compound, case, theory, remark, ¹⁷O NMR quadrupolar coupling parameter C_Q [MHz], quadrupole asymmetry parameter η
amorphous InGaZnO4 (cooled at 3 K/ps), "O atom (of a hydroxyl; neighbours Ga at 1.88 Å (which has 4 O), In at 2.18 Å (6 O); H at 0.997 Å; 1.0 Å from the defect) at interstitial H (charge +1; as a hydroxyl; nearest metals Ga at 2.3 Å, In at 2.5 Å, In at 2.8 Å, In at 3.1 Å and Zn at 3.2 Å)", LAK on r2SCAN geometries, "such values missed their lab check; a learned potential made the glass; the sign means little, as η is near 1", -4.98, 0.80